Calculated properties

| formula | symmetry | system | functional | remark | γ_surf [J/m2] |
|---|---|---|---|---|---|
| In3AlSb4 | C2/m | (100) surface, 21.0 Å film | DFT-LDA | doubtful: it includes the strain energy of another functional's geometry | 0.55 |
| Cd₂SSe(100) surface | Pmmn | slab thickness = 3.9 Å | HSE | doubtful: it includes the strain energy of another functional's geometry | 0.36 |
| In₄Ag(100) surface | I4/m | slab thickness = 10.3 Å | HSE | doubtful: it includes the strain energy of another functional's geometry | 0.43 |
| Y₂Sc₂CSn₂(100) surface | I4/mmm | slab thickness = 11.2 Å | MACE-MPA-0 (machine-learned potential) | - | 1.19 |